Computed values

* MgZrPd (space group #157), neutral V_Pd (9-fold site), supercell of 27 atoms: DFT-r2SCAN average outward movement of the atoms coordinating the defect site 0.009 Å, maximum displacement of a host atom from its unrelaxed position 0.181 Å
* Y₆Zn₅Sn (space group #71), neutral V_Y (next to 2 Sn, 6 Y and 6 Zn), supercell of 24 atoms: DFT-PBEsol average outward movement of the atoms coordinating the defect site -0.217 Å, maximum displacement of a host atom from its unrelaxed position 0.680 Å